Computed values

Crystal  Case  Functional  Remark  Log10 of the rate of crossing the barrier in s⁻¹ (from the gas at 1 Torr, per free site, 25 °C)  Log10 of the rate of crossing the barrier in s⁻¹ (from the gas at 1 Torr, per free site, 250 °C)  Log10 of the rate of crossing the barrier in s⁻¹ (from the gas at 1 Torr, per free site, 600 °C)  Log10 of the rate constant of crossing the barrier in s⁻¹ (from the adsorbed state, 25 °C)  Log10 of the rate constant of crossing the barrier in s⁻¹ (from the adsorbed state, 250 °C)  Log10 of the rate constant of crossing the barrier in s⁻¹ (from the adsorbed state, 600 °C)
α-cristobalite SiO2(101) slab terminated by 4.9 single Si–OH groups per nm² of surface  etch step (*O)3Si(NH2) + HCl(g) → (*O)3SiCl + NH3(g) (HCl replacing NH2), 1.63 nm² cell  transition-state theory on RPBE//r2SCAN+rVV10  r2SCAN+rVV10 missed its lab check on barriers; a higher saddle may lie on the way; the saddle covers only a later part of the step  -6.9  -2.8  -0.6  -2.2  4.5  8.2